Simulation summary

Mg2Si2AsP3 [C2], (201) surface by r2SCAN => surface energy 0.95 J/m²
chalcopyrite BeGeP2, (116) surface by r2SCAN => surface energy 1.23 J/m²
MgHgTe2 [R3m] by a photodiode's simulation (drift-diffusion, with HSE06's gap and AMSET on r2SCAN's bands) => photodiode bandwidth 9.17 GHz, bandwidth-efficiency product 9.17 GHz, saturation current density 883.8 A/cm², quantum efficiency at 355 nm 100 %
ZnNiF6 [R-3] by r2SCAN => highest vibration at Γ, without the longitudinal shift 626 cm⁻¹, share of the strongest infrared line in the strength of all 49 %, strength of the strongest infrared line 955 km/mol per formula unit, strength per volume of all the infrared lines 22.26 km/mol per Å³, frequency of the strongest infrared line 624 cm⁻¹
Al3O3(PO4) [R3m] by r2SCAN => shear modulus 96 GPa, Young's modulus 246 GPa
Nb2Ni3Se8 [Pbam] by HSE06 => computed least direct gap 0.85 eV
AuSiP [R3m], (10-11) surface by r2SCAN+rVV10 (remark: may be polar) => surface energy 1.29 J/m²
Hf2ZrGe2 [P4/mbm] by r2SCAN => energy of formation -0.80 eV per atom
Sr4Al6MoO16 [I-4m2] by r2SCAN with the gap of HSE06, with independent particles => highest principal refractive index at 532 nm 1.67
CaCu2O4 [I4_1/a] by Boltzmann equation in the hybrid HSE06 => share of the lattice thermal conductivity that is tunnelling between modes at 300 K by the Boltzmann equation in HSE06 2.40 %, ratio of the best direction's lattice thermal conductivity to the worst's at 300 K by the Boltzmann equation in HSE06 1.46, lattice thermal conductivity in its worst direction at 300 K by the Boltzmann equation in HSE06 12.80 W/(m K), mean width of the phonons, as a share of their frequency, at 300 K by the Boltzmann equation in HSE06 1.03 %, mean lattice thermal conductivity in HSE06 at 300 K 14.75 W/(m K)
BaZnSi [P6_3/mmc] by optB86b-vdW => energy of formation -0.44 eV per atom
LaTi4Se8 [C2] by r2SCAN => computed least direct gap 0.22 eV
C36 MgNi2 [P6_3/mmc], (10-13) surface by r2SCAN+rVV10 => surface energy 2.07 J/m²
B1 lead(II) selenide by r2SCAN+rVV10 (remark: without spin-orbit coupling) => computed band gap 0.56 eV [observed: band gap 0.26 eV (rocksalt, direct)]
BaCdSbF [P4/nmm] by r2SCAN+rVV10 => density 6.36 g/cm³, energy above competing phases -37 meV/atom, cohesive energy 3.86 eV/atom
MgZn3Se4 [I-42m] by a model fitted to full electron-phonon transport (PBEsol, on bands fitted to HSE06's) => best power factor with electrons, as a mean over directions, by a model fitted to full matrix elements 4.8 μW/(cm K²)
BaPdPtSb2 [P4/nmm] by r2SCAN => density 9.28 g/cm³, energy above competing phases -16 meV/atom, cohesive energy 4.29 eV/atom, states at Fermi level 0.51 per eV per atom
FeZrSbO6 [P312] by r2SCAN+U => free path beyond which half of the heat is carried at 300 K by the Boltzmann equation in r2SCAN+U 60.6 nm, share of the heat-carrying phonons' scattering that is by four-phonon collisions at 300 K by the Boltzmann equation in r2SCAN+U 2.7 %
Zn2Al2S5 [P2_1] by r2SCAN+rVV10 => shear modulus 30 GPa, Young's modulus 76 GPa
BiNiSe [F-43m] by r2SCAN+rVV10 => net moment 0.00 μB per atom
Sr2ErBiO6 [P2_1/c] by r2SCAN => energy of formation -2.70 eV per atom
NbRh8 [I4/mmm] by r2SCAN+rVV10 => density 12.11 g/cm³, energy above competing phases 23 meV/atom, cohesive energy 6.16 eV/atom, states at Fermi level 0.94 per eV per atom
Sr4RuPd [C2/c] by r2SCAN => density 4.67 g/cm³, energy above competing phases 210 meV/atom, cohesive energy 2.96 eV/atom, states at Fermi level 0.55 per eV per atom
Li2PbSiS4 [I-42m] by r2SCAN => density 3.84 g/cm³, energy above competing phases -6 meV/atom, cohesive energy 3.90 eV/atom